## slab model of the antipolar orthorhombic Pbca Hf₀.₅Zr₀.₅O₂ (100) surface (free-standing, 2 cation layers), pristine surface, alternating planes of hafnium and zirconium, indexed using lattice parameters 10.0, 5.2 and 5.1 Å
r2SCAN+rVV10 results
remark: not checked against measurements
average bond length d_avg of surface O coordinated to 2 metal atoms: 1.96 angstrom
Bader partial charge averaged over surface oxygen atoms bridging 2 cations: -1.21 e
average bond length d_avg of surface O coordinated to 4 metal atoms: 2.19 angstrom
Bader partial charge averaged over surface oxygen atoms bridging 4 cations: -1.35 e